Computed values

Calculations on trigonal Nb6Mg3O11 in P-3m1 (biaxial ε∥ = -0.75%, (0001) plane) with MACE-MPA-0 (machine-learned potential) yield an energy relative to the unstrained cell of 1.149 meV/atom and a mean in-plane stress, positive in tension of -2.043 GPa.
Calculations on 3R graphite (C) (+1.5% [11-20] uniaxial strain) with rev-vdW-DF2 yield an energy relative to the unstrained cell of 6.009 meV/atom and a uniaxial stress, positive in tension of 14.70 GPa.
With PET-MAD-S 1.6 (machine-learned potential), we obtain for orthorhombic IrTiZr in Imma (+1% biaxial (001) strain at constant perpendicular cell length) an energy relative to the unstrained cell of 3.131 meV/atom and a mean in-plane stress, positive in tension of 2.779 GPa.
Calculations on tetragonal SnMg2SiN4 in I-4 (-4.5% biaxial (001) strain at constant perpendicular cell length) with DFT (PBEsol) yield an energy relative to the unstrained cell of 55.81 meV/atom and a mean in-plane stress, positive in tension of -17.91 GPa.
Calculations on tetragonal ZnV8 in I4/mmm (+0.5% [100] uniaxial strain) with r2SCAN meta-GGA yield an energy relative to the unstrained cell of -0.140 meV/atom and a uniaxial stress, positive in tension of -0.140 GPa.
With EAM (force field), we obtain for Cu3Au-type Cu3Pd (-1.5% [110] uniaxial strain) an energy relative to the unstrained cell of 0.855 meV/atom and a uniaxial stress, positive in tension of -1.544 GPa.
Calculations on C15 PbAu2 (biaxial ε∥ = -0.5%, (001) plane) with PET-OMat-S (machine-learned potential) yield an energy relative to the unstrained cell of 0.086 meV/atom and a mean in-plane stress, positive in tension of -0.117 GPa.
With PET-MAD-S 1.6 (machine-learned potential), we obtain for PbFCl-type LaSF (biaxial ε∥ = +1%, (001) plane) an energy relative to the unstrained cell of 1.749 meV/atom and a mean in-plane stress, positive in tension of 1.442 GPa.